compound & space group & system & functional & remark & result \\
\hline
cubic yttrium oxide & No. 206 & O interstitial paired with an O interstitial, charge -2, C1 symmetry & RPBE at r²SCAN's lattice & - & d_min(O–O) at the defect 1.496 Å; ⟨d(O–Y)⟩ over 4 Y neighbours of the defect O closest to Y 2.206 Å \\
zinc-blende ZnS(110), with one H2S for each top Zn, a third of them split into SH and H & - & Ti atom (in Cl3Ti; bonded to 3 Cl, and to S of the surface) of the adsorbed product of the step S-H* + TiCl4 → S-TiCl3* + HCl, coverage 0.82 per nm² & HSE06 ΔSCF on r²SCAN+rVV10 geometries & not checked against measurements; the surface is metastable, as it has a lower form; the product may have lower forms; less sure, as electrons probably drifted into a level that the hole pulls down; less sure for a transition metal in a compound & ΔBE(Ti 2p3/2) vs. gas-phase TiCl4 (reference Ti bonded to 4 Cl) -3.16 eV \\
the reaction Ru(CH3)Cp(CO)2* → Ru(CH3)Cp(CO)* + CO* on Ru(0001) precovered with 6.3 CH3 per nm² & - & 1.59 nm² cell & optB88-vdW//rev-vdW-DF2 & the same calculation in rev-vdW-DF2 missed its lab check on clean surfaces' barriers; the layer rearranges into a higher form than its reference, and a lower one may exist; the search may have missed a lower arrangement of the layer; any barrier to entering the layer is left out & apparent activation energy relative to the gas-phase reactant -1.15 eV \\
bare Al(111) & - & ordered monolayer of the thiol C11H22S (R-SH → RS* + ½ H2, R = undec-10-enyl), 4.15 molecules per nm², 2 per cell & r²SCAN+rVV10 on rev-vdW-DF2 geometries & not checked against measurements; a thicker slab binds a little more weakly & ΔE_rxn per molecule (vs uncoated surface + gas, negative if favourable) -1.98 eV \\